DFT results

[Cu(C6H8N3O2)(H2O)] (solvent: water), distorted trigonal planar, singlet, ligand bound by 1 amine N and 1 ring N, protonated at ring N; ligand, in any protonation state: L-histidinate by ωB97M-V/SMD//B3LYP-D4 with no outer waters → Cu-N(ring) bond order (Wiberg) 0.23, Cu–N(amine) Wiberg bond index 0.13, Cu–O(water) Wiberg bond order 0.14